First-principles data

Cd2Se2TeZn(11-20) surface (P3m1, #156), 8.8 Å thick film; r²SCAN; ionization potential 5.81 eV
Al2O3, (0001)-oriented film, roughly 9 angstroms thick; PBE; ionization potential 6.59 eV